Calculations on the (221) surface of TiTaRu2 (Fm-3m) with PBEsol yield a WF of 4.2 eV.
Calculations on rhombohedral Y$_{4}$Ba$_{3}$O$_{9}$ (R3) with PBEsol yield a shear modulus of 48 GPa and a Young's modulus (Y) of 126 GPa.